Compound & Symmetry & System & Method & Remark & Result \\
\hline
AlN & - & Ca replacing Al next to a N vacancy defect, charge +1, spin 1/2, about Cs symmetry, nucleus: Al with 3 N at 1.82 to 1.85 Å, with the most spin, mean of 2 alike & HSE06 & - & quadrupole coupling eQVzz/h of ²⁷Al 21.8 MHz; field-gradient asymmetry η 0.21; net spin on the atom (in its Voronoi cell) 0.244 electrons; net s spin on the atom (in its PAW sphere) 0.010 electrons; net p spin on the atom (in its PAW sphere) 0.037 electrons; net d spin on the atom (in its PAW sphere) 0.010 electrons \\
α-Al₂O₃ & R-3c & Zr replacing Al next to a H interstitial defect, charge +1, spin 1/2, about C1 symmetry, nucleus: Al with 6 O at 1.83 to 2.04 Å, 3.36 Å from the atom with the most spin & PBEsol on HSE06 geometries & this charge is never the stable one & quadrupole coupling eQVzz/h of ²⁷Al 3.32 MHz; net spin on the atom (in its Voronoi cell) 0.006 electrons \\